According to PBEsol, MgSrBaAs2(110) in Cmc21 (13.1 Å film) has a surface energy of 0.9 J/m². At the PET-OMat-S (machine-learned potential) level, the (001) surface of InAlSe2 in C2/c (17.2 Å film) shows a surface energy of 0.3 J/m². According to HSE06, the (101) surface of ScTi4Ir5 in P4/mmm (8.7 Å film) (remark: doubtful: it includes the strain energy of another functional's geometry) has a surface energy of 2.6 J/m². According to r2SCAN, the (010) surface of Pd3Te2 in Ibam (16.4 Å film) has a surface energy of 0.4 J/m². At the HSE06 level, ZrSc4(110) in I4/m (5.1 Å film) (remark: doubtful: it includes the strain energy of another functional's geometry) shows a surface energy of 1.4 J/m². According to HSEsol+SOC, the (110) surface of MgTaRh2 in P4/mmm (8.6 Å film) (remark: doubtful: it includes the strain energy of another functional's geometry) has a surface energy of 2.1 J/m². According to TM, Ba3O2(110) in I41md (8.2 Å film) (remark: doubtful: it includes the strain energy of another functional's geometry) has a surface energy of 0.3 J/m². According to PET-OMAD-S (machine-learned potential), In4Rh3(0001) in R-3m (21.7 Å film) has a surface energy of 1.1 J/m². At the PBEsol level, Sn5SSe4(100) in C2/m (6.0 Å film) shows a surface energy of 0.4 J/m². According to HISS, IrKF6(11-20) in R-3m (7.6 Å film) (remark: doubtful: it includes the strain energy of another functional's geometry) has a surface energy of 0.1 J/m². According to r2SCAN+D3(BJ)-ATM, Cu3Mg3Ca(0001) in P63/m (8.4 Å film) has a surface energy of 1.0 J/m². According to CHGNet 0.3.0 (machine-learned potential), Cd3S2Se(10-10) in P63mc (7.3 Å film) has a surface energy of 0.2 J/m². At the HSE06 level, AgAuPdY(100) in I-4m2 (6.2 Å film) (remark: doubtful: it includes the strain energy of another functional's geometry) shows a surface energy of 1.1 J/m². According to r2SCAN, Nb3N2(10-11) in R-3c (6.5 Å film) has a surface energy of 2.5 J/m². At the r2SCAN level, the (100) surface of Sr6InAl in I4/mmm (8.6 Å film) shows a surface energy of 0.5 J/m². According to PET-MAD-S 1.6 (machine-learned potential), the (100) surface of FrLiMgTe2 in I-4m2 (6.9 Å film) has a surface energy of 0.4 J/m².